Calculated properties

hexagonal Y6Ge17 (space group P-62m)
functional: r²SCAN
formation energy: -0.44 eV/atom

orthorhombic Li2AgAs (space group Pnma)
functional: r2SCAN+rVV10
magnetic moment: 0.00 μB/atom

tetragonal Ga2GeS (space group I-42d)
functional: G₀W₀@r2SCAN
calculated band gap by G0W0: 1.70 eV

orthorhombic CdBe3Se4 (space group Pmn2_1)
functional: r2SCAN+rVV10
formation energy: -0.85 eV/atom